Simulation summary

Ta2ReRu [Fm-3m] | r²SCAN | centroid of the occupied ruthenium d states: -3.70 eV